{"formula": "(2×1)-O/Mo(110) with 1/2 ML of O at 3-fold sites", "case": "reaction Ru(EtCp)2 → C14H17Ru* + H* (by C-H scission, with the H going to the surface's O; Ru(EtCp)2 = bis(ethylcyclopentadienyl)ruthenium), 1.12 nm² periodic slab, gas held at 10 Pa", "xc": "transition-state theory on r²SCAN+rVV10", "remark": "this method missed its lab check on sticking probabilities; crowded by its periodic images; with estimated vibrations", "log₁₀ of the Arrhenius prefactor for the surface reaction starting from the adsorbed state, in s⁻¹, at 250 °C": 12.6, "log10[k(250 °C)/s⁻¹] for the adsorbed precursor state reacting": 8.1}
{"formula": "Si(100) (2×1) reconstructed surface with every dimer atom capped by one Cl", "case": "bis(cyclopentadienyl)ruthenium adsorbed, 1.18 nm² periodic slab, gas held at 10 Pa", "xc": "transition-state theory on optB88-vdW//r²SCAN+rVV10", "remark": "not checked against measurements", "log10 θ_mol,eq (fractional, non-reactive) at 250 °C": -6.8}
{"formula": "hydroxylated monoclinic HfO2(-111) surface with 2.3 terminal and 2.3 bridging OH groups per nm²", "case": "reaction O-[C3H9Si]* + HfCl4 → O-HfCl3* + [C3H9Si]Cl at a full inhibitor layer of (dimethylamino)trimethylsilane (bound by SiMe3(NMe2) + H* → SiC3H9* + C2H7N; 3.1 per nm²), supercell area of 1.31 nm²", "xc": "r²SCAN+rVV10", "remark": "not checked against measurements; a higher saddle may lie on the way", "transition-state energy relative to the separated reactants [eV]": 2.02, "ΔE‡ (from the adsorbed state) [eV]": 2.36}
{"formula": "clean TiN(100)", "case": "tricarbonyl(trimethylenemethane)ruthenium adsorbed on a full inhibitor layer of iodoethane (bound by EtI → C2H5* + I*; 1.7 per nm²), supercell area of 1.78 nm²", "xc": "transition-state theory on r²SCAN+rVV10", "remark": "not checked against measurements; its electronic state is in doubt; with estimated vibrations", "Arrhenius activation energy of molecular desorption at 250 °C [eV]": 1.42, "log10 of the frequency factor for molecular desorption in s⁻¹ at 250 °C": 19.3, "log10 of the rate coefficient for molecular desorption in s⁻¹ at 150 °C": 2.5, "log10 of the rate coefficient for molecular desorption in s⁻¹ at 250 °C": 5.7, "log10 of the rate coefficient for molecular desorption in s⁻¹ at 350 °C": 7.9}
{"formula": "clean (110) surface of tungsten", "case": "MoOCl4 adsorbed on a full inhibitor layer of butanethiol (bound by BuSH → C4H9S* + ½ H2; 6.1 per nm²), 1.48 nm² periodic slab, gas held at 10 Pa", "xc": "transition-state theory on rev-vdW-DF2//r²SCAN+rVV10", "remark": "not checked against measurements; each molecule is taken to wait as the bound ion; the adsorbed precursor is ionized, so this holds only at about one per cell; with estimated vibrations", "log10 θ_mol,eq (fractional, non-reactive) at 400 °C": -2.0}
{"formula": "clean (0001) surface of ruthenium", "case": "reaction Co(iPr-amd)2 → C16H33CoN4* + H* (by C-H scission; Co(iPr-amd)2 = bis(N,N'-diisopropylacetamidinato)cobalt), supercell area of 1.57 nm²", "xc": "rev-vdW-DF2//r²SCAN+rVV10", "remark": "not checked against measurements", "reaction energy to the adsorbed products relative to the separated reactants (annealed surface) [eV]": -4.27}
{"formula": "clean (111) surface of copper", "case": "tricarbonyl(1,3-cyclohexadiene)ruthenium adsorbed on a full inhibitor layer of acetic acid (bound by AcOH → C2H3O2* + ½ H2; 6.7 per nm²), 1.48 nm² periodic slab, gas held at 10 Pa", "xc": "transition-state theory on rev-vdW-DF2//r²SCAN+rVV10", "remark": "not checked against measurements; with estimated vibrations", "log10 θ_mol,eq (fractional, non-reactive) at 250 °C": -11.8}
{"formula": "4H-SiC(0001), with one OH on each top Si atom", "case": "(cyclopentadienyl)tris(dimethylamido)hafnium adsorbed, 0.98 nm² cell", "xc": "r²SCAN+rVV10", "remark": "on the hexagonally stacked one of this polytype's two terraces", "closest approach of the molecule's H to any surface O atom [angstrom]": 2.37, "net Bader charge of the adsorbed molecule [e]": 0.03}
{"formula": "amorphous Al2O3 surface bearing 7.2 OH groups per nm²", "case": "reaction O-H* + ZnEt2 → O-ZnEt* + C2H6 (ZnEt2 = diethylzinc) at a full inhibitor layer of aniline (bound by aniline + OH* → C6H6N* + H2O; 4.5 per nm²), less one molecule per cell,, 1.11 nm² periodic slab, gas held at 10 Pa", "xc": "transition-state theory on rev-vdW-DF2//r²SCAN+rVV10", "remark": "not checked against measurements; crowded by its periodic images; one patch of a glass that a learned potential made; the slab has a lower form; with estimated vibrations", "log10 of the site-normalized net reaction rate in s⁻¹ at 150 °C, with competing channels neglected": -8.2, "log10 of the site-normalized net reaction rate in s⁻¹ at 250 °C, with competing channels neglected": -7.0, "log10 of the site-normalized net reaction rate in s⁻¹ at 350 °C, with competing channels neglected": -6.2}
{"formula": "bare cubic TaN(100), distorted", "case": "reaction pyridine → C5H4N* + H* (by C-H scission, on the surface's metal atoms), 1.54 nm² cell", "xc": "r²SCAN+rVV10", "remark": "a structure isn't fully relaxed; the ideal slab's distortion is peculiar to this cell", "dTS(C–H) of the bond cleaved in the reaction [angstrom]": 1.47, "minimum possible magnitude of the transition state's imaginary frequency [cm⁻¹]": 591, "zero-point correction to the TS energy referenced to the separated reactants [eV]": -0.14}
{"formula": "bare WC(0001) with an outermost W layer", "case": "bis(ethylcyclopentadienyl)ruthenium adsorbed on a full inhibitor layer of (dimethylamino)trimethylsilane (bound by SiMe3(NMe2) → SiC4H12N* + CH3*; 1.1 per nm²), supercell area of 0.88 nm²", "xc": "transition-state theory on r²SCAN+rVV10", "remark": "not checked against measurements; crowded by its periodic images; with estimated vibrations", "Arrhenius activation energy of molecular desorption at 250 °C [eV]": 0.86, "log10 of the frequency factor for molecular desorption in s⁻¹ at 250 °C": 18.2, "log10 of the rate coefficient for molecular desorption in s⁻¹ at 150 °C": 8.0, "log10 of the rate coefficient for molecular desorption in s⁻¹ at 250 °C": 9.9, "log10 of the rate coefficient for molecular desorption in s⁻¹ at 350 °C": 11.3}
{"formula": "amorphous MoO3 with 4.1 OH per nm² (a model of molybdenum's native oxide)", "case": "reaction Ru(tmm)(CO)3 → Ru(tmm)(CO)2* + CO (Ru(tmm)(CO)3 = tricarbonyl(trimethylenemethane)ruthenium) at a full inhibitor layer of 3-hexyne (bound by hexyne + H* → C6H11*; 2.7 per nm²), less one molecule per cell,, 1.46 nm² cell, gas at 10 Pa", "xc": "transition-state theory on rev-vdW-DF2//r²SCAN+rVV10", "remark": "not checked against measurements; an unconfirmed saddle; one patch of a glass that a learned potential made; with estimated vibrations", "log10 of the site-normalized net reaction rate in s⁻¹ at 250 °C, with competing channels neglected": -13.5, "log10 of the site-normalized net reaction rate in s⁻¹ at 350 °C, with competing channels neglected": -11.3}
{"formula": "clean (0001) surface of cobalt", "case": "reaction [C4H9S]* + CoCp(CO)2 → [C4H9S]Co(C5H5)(CO)* + CO (CoCp(CO)2 = dicarbonyl(cyclopentadienyl)cobalt) at a full inhibitor layer of butanethiol (bound by BuSH → C4H9S* + ½ H2; 6.1 per nm²), 1.47 nm² periodic slab, gas held at 10 Pa", "xc": "transition-state theory on rev-vdW-DF2//r²SCAN+rVV10", "remark": "not checked against measurements; from a constrained structure, not a true saddle; the final products' energy is unknown; with estimated vibrations", "log10 of the site-normalized net reaction rate in s⁻¹ at 150 °C, with competing channels neglected": -54.1, "log10 of the site-normalized net reaction rate in s⁻¹ at 250 °C, with competing channels neglected": -44.1, "log10 of the site-normalized net reaction rate in s⁻¹ at 350 °C, with competing channels neglected": -37.2}
{"formula": "bare Pt(111)", "case": "reaction Ru(tmm)(CO)3 → C7H5O3Ru* + H* (by C-H scission; Ru(tmm)(CO)3 = tricarbonyl(trimethylenemethane)ruthenium) at a full inhibitor layer of butylphosphonic acid (bound by BuPO3H2 → PC4H10O3* + ½ H2; 4.8 per nm²), 1.67 nm² cell, gas at 10 Pa", "xc": "transition-state theory on r²SCAN+rVV10", "remark": "not checked against measurements; from a constrained structure, not a true saddle; with estimated vibrations", "log₁₀ of the Arrhenius prefactor for the surface reaction starting from the adsorbed state, in s⁻¹, at 250 °C": 11.8, "log10[k(250 °C)/s⁻¹] for the adsorbed precursor state reacting": -37.6}
{"formula": "pristine Si–Co–Si trilayer-terminated CoSi2(111)", "case": "reaction HfCl4 → HfCl3* + Cl* at a full inhibitor layer of butanethiol (bound by BuSH → C4H9S* + H*; 3.6 per nm²), less one molecule per cell,, 1.10 nm² periodic slab, gas held at 10 Pa", "xc": "transition-state theory on rev-vdW-DF2//r²SCAN+rVV10", "remark": "not checked against measurements; from a constrained structure, not a true saddle; the product can fall back, so it assumes a further step that takes 1 s; the top may be a constrained point on the way into the layer; with estimated vibrations", "log10 of the site-normalized net reaction rate in s⁻¹ at 150 °C, with competing channels neglected": -6.0, "log10 of the site-normalized net reaction rate in s⁻¹ at 250 °C, with competing channels neglected": -7.3, "log10 of the site-normalized net reaction rate in s⁻¹ at 350 °C, with competing channels neglected": -8.2}
{"formula": "(0001) surface of wurtzite CoO bearing 5.7 bridging OH groups per square nanometre, representing cobalt native oxide", "case": "HfCl4 adsorbed on a full inhibitor layer of butanethiol (bound by BuSH + OH* → C4H9S* + H2O; 5.7 per nm²), less one molecule per cell,, 1.40 nm² periodic slab, gas held at 10 Pa", "xc": "transition-state theory on r²SCAN+rVV10", "remark": "not checked against measurements; with estimated vibrations", "log10 θ_mol,eq (fractional, non-reactive) at 250 °C": -4.3}
{"formula": "methylated amorphous SiO2 with 2.8 × 10¹⁴ Si-CH3/cm² and 1.4 × 10¹⁴ OH/cm² (SiOCH model)", "case": "reaction O-H* + Ni(dmap)2 → O-Ni(dmap)* + Hdmap (Ni(dmap)2 = bis(1-dimethylamino-2-propoxo)nickel), 1.45 nm² periodic slab, gas held at 10 Pa", "xc": "transition-state theory on rev-vdW-DF2//r²SCAN+rVV10", "remark": "this method missed its lab check on sticking probabilities; a lower path may exist; a spin crossing wasn't calculated; its electronic state is in doubt; one patch of a glass that a learned potential made; the slab may have a lower form", "log10 of the site-normalized net reaction rate in s⁻¹ at 150 °C, with competing channels neglected": -0.6, "log10 of the site-normalized net reaction rate in s⁻¹ at 250 °C, with competing channels neglected": 0.6, "log10 of the site-normalized net reaction rate in s⁻¹ at 350 °C, with competing channels neglected": 1.3, "log10 of the site-normalized net reaction rate in s⁻¹ at 450 °C, with competing channels neglected": 1.4}
{"formula": "amorphous Si3N4 with surface densities of 4.3 NH2 and 4.3 NH per nm²", "case": "reaction N-H* + Mn(iPr-amd)2 → N-Mn(iPr-amd)* + HiPr-amd (Mn(iPr-amd)2 = bis(N,N'-diisopropylacetamidinato)manganese), supercell area of 2.33 nm²", "xc": "r²SCAN+rVV10", "remark": "one patch of a glass that a learned potential made; the slab has a lower form", "zero-point correction to the TS energy referenced to the separated reactants [eV]": -0.03}
{"formula": "m-ZrO2(-111) hydroxylated with 4.5 bridging OH nm⁻²", "case": "reaction C2H5O* + H2O → EtOH + OH* at a full inhibitor layer of ethanol (bound by EtOH + OH* → C2H5O* + H2O; 4.5 per nm²), supercell area of 1.33 nm²", "xc": "rev-vdW-DF2//r²SCAN+rVV10", "remark": "r2SCAN+rVV10 missed its lab check on layers' densities and losses; a lower path may exist", "ΔE‡ (from the adsorbed state) [eV]": 0.83, "transition-state energy relative to the separated reactants [eV]": -0.27}